## MoGeSi in P4/nmm, no. 129
PBEsol results
electron-phonon resistivity at 300 K: 14.5 micro-ohm cm

## RaIr2Si2 in I4/mmm, no. 139
r2SCAN results
lowest principal value of ρe-ph at 300 K from the r2SCAN functional: 14.44 micro-ohm cm
ratio of the largest to the smallest principal resistivity calculated with r2SCAN: 2.03
r2SCAN electron-phonon resistivity at 77 K in the Ziman approximation: 3.40 micro-ohm cm
temperature coefficient of the phonon-limited resistivity at 300 K in r2SCAN: 0.381 % per K
Drude relaxation time at 300 K (r2SCAN): 21.1 fs
plasma energy ħω_p (r2SCAN): 3.26 eV